Computed values

Task: estimate the r2SCAN+rVV10 result for the (10-1) face of Bi<sub>3</sub>SeS<sub>3</sub> (P2<sub>1</sub>/m, No. 11) (terminated by a half layer of Bi, with SeS<sub>2</sub> beneath).
Answer: surface energy per unit area 0.13 J/m2

Q: What does DFT (r2SCAN) give for the (11-21) face of LaIr<sub>3</sub>Ge<sub>2</sub> (P6/mmm, No. 191) (terminated by a half layer of Ir, with LaIr<sub>2</sub>Ge<sub>2</sub> beneath)?
A: The surface energy per unit area is 1.41 J/m2.

Q: What does DFT (r2SCAN) give for the (001) surface of Sc6S5 (C2/m) (ending in half a plane of S over 3 Sc)?
A: The surface energy per unit area is 1.30 J/m2.

Task: estimate the r2SCAN+U result for the (001) face of orthorhombic chromium(III) vanadate (Cmcm, No. 63) (terminated by a half layer of Cr, with O beneath).
Answer: surface energy per unit area 1.15 J/m2

Q: What does DFT (r2SCAN) give for the (101) surface of CaPd2P2 (I4/mmm) (ending in half a plane of Ca over Pd)?
A: The surface energy per unit area is 1.02 J/m2.

Task: estimate the DFT (r2SCAN) result for the (21-30) surface of Mg2Sn3O8 (P63mc) (ending in O over half a plane of O and Sn2O2).
Answer: surface energy per unit area 1.66 J/m2

Q: What does r2SCAN+U give for the (011) surface of SrMn3(PO4)3 (Imma) (ending in half a plane of MnO4 over 2 Mn)?
A: The surface energy per unit area is 1.03 J/m2.

Q: What does DFT (r2SCAN) give for the (110) face of rocksalt erbium monophosphide (ErP-terminated, with ErP beneath)?
A: The surface energy per unit area is 1.69 J/m2.